DFT results

We ran PET-OMAD-S (machine-learned potential) on Ti4VGe3 in I4/mcm and found that its elastic stiffness coefficient c44 is 43.13 GPa, its isotropic Poisson ratio (VRH) is 0.289, its polycrystalline longitudinal sound velocity is 6.035 km s⁻¹, its transverse acoustic velocity v_T in polycrystalline form is 3.287 km s⁻¹ and its Debye temperature from elastic wave velocities is 443.0 K.